Calculated properties

ωB97M-V/SMD//B3LYP-D4 predicts that the aqueous cleavage of the Ge-Si bond of GeH(OH)2-SiH3 (a cluster model of SiGe) by HF2⁻ with NH4⁺ (3 further explicit waters, etchant at 1 mol/L, its parts already together, associative path) (remark: this method missed its lab check; no saddle was found, so a constrained structure stands in for it) has a Gibbs energy of activation Δ‡G for TS1 measured from the isolated reactants (formation of the Ge-F bond, 25 °C) of 55.6 kJ/mol. ωB97M-V/C-PCM//B3LYP-D4 gives the aqueous oxidation of the Si-Si bond of Si(SiH3)3-SiH3 (a cluster model of silicon) by H2O2 with F⁻ (3 further explicit waters, etchant at 1 mol/L, its parts already together, multistep oxidation) (remark: this method missed its lab check; no saddle was found, so a constrained structure stands in for it) a ΔG‡ of the first step (concerted Si–F formation and Si–Si cleavage) measured from the separated reactants at 25 °C of 58.8 kJ/mol. ωB97M-V/SMD//B3LYP-D4 gives aqueous-phase rupture of the W–O linkage in WO<sub>2</sub>(OH)-OWO<sub>2</sub>OH, a cluster mimicking WO<sub>3</sub>, by HF<sub>2</sub>⁻ in the presence of NH<sub>4</sub>⁺ (with 3 extra waters treated explicitly, 1 mol L⁻¹ preassembled etchant, metal first coordinates the incoming group) (remark: this method missed its lab check; in ωB97M-V/SMD it lies below a neighboring minimum, so is no barrier from that side; includes the metal's uptake of water; the metal may hold too few waters; forms with a further bridge, which can be much lower, were left out) a ΔG‡(TS1) vs. separated reactants (W–F formation + H transfer, 25 °C) of -38.6 kJ/mol. ωB97M-V/C-PCM//B3LYP-D4 gives aqueous Ge-O scission with HF<sub>2</sub>⁻ as the etching species (Ge(OH)F<sub>2</sub>-OGe(OH)<sub>3</sub> cluster for GeO<sub>2</sub>) (plus 3 explicit H2O, etchant conc. 1 M, proceeding associatively) (remark: this method missed its lab check; no saddle was found, so a constrained structure stands in for it) a Gibbs energy of activation Δ‡G for TS1 measured from the isolated reactants (formation of the Ge-O bond, 25 °C) of 5.7 kJ/mol. LC-ωPBE-D3(BJ)/SMD//B3LYP-D4 predicts that aqueous Si-C bond breaking with water as the reactant (Si(OH)<sub>3</sub>-CH<sub>2</sub>SiH<sub>3</sub> cluster for SiC or SiCO) (in neat water with 6 additional explicit waters, associative route) (remark: this method missed its lab check; in ωB97M-V/SMD it lies below a neighboring minimum, so is no barrier from that side) has a Gibbs energy of activation Δ‡G for TS1 measured from the isolated reactants (formation of the Si-O bond, 25 °C) of 67.5 kJ/mol. ωB97M-V/C-PCM//B3LYP-D4 gives the aqueous cleavage of the Si-N bond of Si(CH3)2(NH2)-NHSiH3 (a cluster model of SiCN) by H3PO4 with H3O⁺ (3 further explicit waters, etchant at 1 mol/L, its parts already together, associative path) (remark: this method missed its lab check; the vibrations don't confirm a saddle) a Gibbs energy of activation Δ‡G for TS1 measured from the isolated reactants (formation of the Si-O bond, 25 °C) of -10.7 kJ/mol. ωB97M-V/SMD//B3LYP-D4 predicts that aqueous Si–N hydrolysis of the SiF<sub>3</sub>-NHSiH<sub>3</sub> cluster model of SiN_x with water as the attacking species (in neat water with 4 additional explicit waters, associative route) (remark: this method missed its lab check; no saddle was found, so a constrained structure stands in for it) has a Gibbs energy of activation Δ‡G for TS1 measured from the isolated reactants (formation of the Si-O bond, 25 °C) of 23.1 kJ/mol and a ΔG‡ of TS4 (Si–N bond scission) measured from the separated reactants at 25 °C of -1.3 kJ/mol. r2SCAN-D4/SMD//B3LYP-D4 gives H<sub>3</sub>PO<sub>4</sub>-assisted hydrolysis of the Si–O bond in Si(OH)<sub>3</sub>-OHf(OH)<sub>3</sub> (hafnium silicate cluster model) in aqueous solution (plus 3 explicit H2O, etchant conc. 1 M, proceeding associatively) (remark: this method missed its lab check; in ωB97M-V/SMD it lies below a neighboring minimum, so is no barrier from that side; includes the metal's uptake of water; the metal may hold too few waters; forms with a further bridge, which can be much lower, were left out) a G(TS1) − ΣG(isolated reactants) at 25 °C (Si–O bond formation and 2 H transfers) of -13.3 kJ/mol and a ΔG‡(TS2) with respect to the separated reactants for Si–O bond scission at 25 °C of -2.6 kJ/mol. r2SCAN-D4/SMD//B3LYP-D4 gives aqueous Si–N hydrolysis of the SiF<sub>3</sub>-N(SiH<sub>3</sub>)<sub>2</sub> cluster model of SiN_x with water as the attacking species (1 additional explicit water molecule(s), neat water, associative pathway) (remark: this method missed its lab check; the vibrations don't confirm a saddle) a Gibbs energy of activation Δ‡G for TS1 measured from the isolated reactants (formation of the Si-O bond, 25 °C) of 25.5 kJ/mol. LC-ωPBE-D3(BJ)/SMD//B3LYP-D4 gives aqueous Al-N scission with H<sub>2</sub>PO<sub>4</sub>⁻ as the etching species (Al(OH)<sub>2</sub>(H<sub>2</sub>O)-NHAl(OH)<sub>2</sub>(H<sub>2</sub>O) cluster for AlN) (with 3 extra explicit water molecules and 1 M etchant, route where the new group first attaches to the metal) (remark: this method missed its lab check; includes the metal's uptake of water; the metal may hold too few waters; forms with a further bridge, which can be much lower, were left out) a Gibbs energy of activation Δ‡G for TS1 measured from the isolated reactants (formation of the Al-O bond, 25 °C) of -2.4 kJ/mol and a ΔG of the product complex vs. separated reactants (25 °C) of -86.5 kJ/mol. ωB97M-V/SMD//B3LYP-D4 gives the Br<sub>2</sub>-induced oxidation in water of the In–N linkage in an InCl<sub>2</sub>(H<sub>2</sub>O)–NH<sub>2</sub> cluster representing InN (3 more waters included explicitly, 1 mol dm⁻³ etchant, oxidation proceeds stepwise) (remark: this method missed its lab check; no saddle was found, so a constrained structure stands in for it; includes the metal's uptake of water; the metal may hold too few waters) a Gibbs energy of activation Δ‡G for TS1 measured from the isolated reactants (formation of the N-Br bond, 25 °C) of 69.8 kJ/mol and a ΔG(separated reactants → TS2) for Br–Br bond cleavage at 25 °C of 6.9 kJ/mol. r2SCAN-D4/SMD//B3LYP-D4 predicts that the hydrolysis of the Si-Si bond in Si(OH)<sub>3</sub>-SiH<sub>2</sub>SiH<sub>3</sub> (a cluster model of silicon) in aqueous solution (in neat water with 3 additional explicit waters, associative route) (remark: this method missed its lab check; in ωB97M-V/SMD it lies below a neighboring minimum, so is no barrier from that side) has a Gibbs energy of activation Δ‡G for TS1 measured from the isolated reactants (formation of the Si-O bond, 25 °C) of 50.6 kJ/mol. r2SCAN-D4/SMD//B3LYP-D4 predicts that OH⁻-induced Ge-H bond rupture in the GeH(SiH<sub>3</sub>)<sub>2</sub>-H cluster of SiGe, with N(CH<sub>3</sub>)<sub>4</sub>⁺, in water (extra explicit H2O: 3, etchant: 1 mol/L, preassociated, pathway: direct, no adduct) (remark: this method missed its lab check; no saddle was found, so a constrained structure stands in for it) has a relative Gibbs free energy of TS1 (Ge-O bond making, Ge-H bond breaking, 25 °C, separated reactants = 0) of 133.1 kJ/mol. ωB97M-V/SMD//B3LYP-D4 predicts that the aqueous cleavage of the Ge-Ge bond of Ge(OGeH3)(GeH3)2-GeH3 (a cluster model of germanium under its native oxide) by OH⁻ (3 further explicit waters, etchant at 1 mol/L, direct path with no adduct) (remark: this method missed its lab check; no saddle was found, so a constrained structure stands in for it) has a ΔG‡ of the first step (concerted Ge–O formation and Ge–Ge cleavage) measured from the separated reactants at 25 °C of 67.5 kJ/mol. PBE0-D3(BJ)/SMD//B3LYP-D4 predicts that the aqueous cleavage of the Si-N bond of Si(OH)3-NH2 (a cluster model of silicon nitride) by H3PO4 (6 further explicit waters, etchant at 1 mol/L, associative path) (remark: this method missed its lab check; the vibrations don't confirm a saddle) has a Gibbs energy of activation Δ‡G for TS1 measured from the isolated reactants (formation of the Si-O bond, 25 °C) of -1.2 kJ/mol. r2SCAN-D4/SMD//B3LYP-D4 gives pure-water hydrolysis of Si-O in Si(CH<sub>2</sub>OH)(OH)<sub>2</sub>-OSiH<sub>3</sub>, a cluster model of a low-κ film or a silane monolayer (in neat water with 3 additional explicit waters, associative route) (remark: this method missed its lab check; in ωB97M-V/SMD it lies below a neighboring minimum, so is no barrier from that side) a G(TS1) − ΣG(isolated reactants) at 25 °C (Si–O bond formation and 2 H transfers) of 58.9 kJ/mol and a ΔG(TS2, Si–O cleavage + H transfer) vs. separated reactants at 25 °C of 64.5 kJ/mol.